Computed values

| formula | space group | method | Hubbard-I f-to-conduction-band excitation energy [eV] |
|---|---|---|---|
| Al1 Dy1 O3 | #62 | DFT-PBEsol | 6.4 |
| Ce2 Mo3 O12 | #15 | DFT-PBEsol | 3.2 |
| orthorhombic NdGaO3 | - | DFT-PBEsol | 7.1 |
| CaCeAlGeO6 | R3 | DFT-PBEsol | 4.2 |